Calculated properties

- Cu2Ta3S6 (P63/mmc): r2SCAN shear modulus G 56 GPa, Young's modulus of elasticity 145 GPa
- cubic Cs2KGdH6 (Fm-3m, no. 225): HSE06 (remark: the magnetic order is undecided) highest magnetic moment on any atom 6.86 μB, magnetisation μ0M 0.35 T, min(E_non-FM) − EFM 0.0 meV per magnetic atom
- SrPmCdF7 (P-1), (1-100) surface: r2SCAN+rVV10 surface energy σ 0.85 J/m²
- monoclinic NaSiSe2 (P2/c, no. 13): the study of doping limits (r2SCAN, against HSE06's band edges) p-type pinning level E_pin − E_VBM 1.14 eV, n-type pinning energy below the CBM 1.76 eV, min(n-type doping limit below CBM, p-type doping limit above VBM) 1.14 eV
- Li3LaN2 (Pmc21): r2SCAN net magnetization 0.00 μ_B/atom
- tetragonal PdPtSi (I-4m2, no. 119): r2SCAN crystallographic density Dx 11.88 g/cm^3, formation energy ΔEcp relative to the most competing phases 30 meV/atom, cohesive energy of the solid 5.53 eV per atom, DOS at the Fermi level 0.31 per eV per atom
- orthorhombic AmF2 (Pnma, no. 62): r2SCAN highest magnetic moment on any atom 6.24 μB, magnetisation μ0M 0.00 T, min(E_non-FM) − EFM -4 meV per magnetic atom
- monoclinic WO(P2O7) (C2/m, no. 12): r2SCAN+rVV10 shear modulus G 44 GPa, Young's modulus of elasticity 107 GPa
- Ga3AlN4 (Cmc21), carriers: holes: HSE06 with spin-orbit coupling where it matters, averaged at 300 K, over all directions average hole effective mass (HSE06) 1.61 m0
- monoclinic Mg14SnTe16 (Cm, no. 8): r2SCAN+rVV10 atomic volume 33.8 Å³/atom
- orthorhombic TaRuSi(1 1 2) surface (Pnma, no. 62): r2SCAN work function φ 4.64 eV
- Ca3O(CO4) (I4/mcm), (111) surface: r2SCAN surface energy σ 0.95 J/m²
- tetragonal La2AgAlB9 (I4/mmm, no. 139): r2SCAN net magnetization 0.00 μ_B/atom
- cubic Pb2Pa2O7 (Fd-3m, no. 227): r2SCAN+rVV10 theoretical bandgap energy 1.60 eV
- MgW6O12 (R-3), (21-31) surface: r2SCAN surface energy σ 1.58 J/m²
- cubic Co3NiBe4 (Im-3m, no. 229): r2SCAN (remark: the magnetic order is undecided) net magnetization 0.00 μ_B/atom
- monoclinic Sc10Pt4Cu3Ag3Sn6Sb4 (P2, no. 3), neutral vacant Ag site, Ag-rich: r2SCAN formation energy E_f 0.70 eV
- corundum-type Mg4Ta2O9, start: r²SCAN: GW (G0W0@r2SCAN) theoretical bandgap energy 6.94 eV
- Y2O2Te (I4/mmm): r2SCAN+rVV10 atomic volume 19.0 Å³/atom
- Li14MnN5 (Cmmm): r2SCAN E_form -0.44 eV per atom
- orthorhombic Mn8Co6Si4Bi5 (Cmmm, no. 65): r2SCAN net magnetization 0.00 μ_B/atom
- triclinic LiGeSeS (P-1, no. 2): r2SCAN+D4 theoretical bandgap energy 1.89 eV
- orthorhombic Zr35TiNi11BiN12 (Pmm2, no. 25): r2SCAN net magnetization 0.00 μ_B/atom
- tetragonal LiBaMgAlGeN4 (I-4, no. 82): r2SCAN K0 114 GPa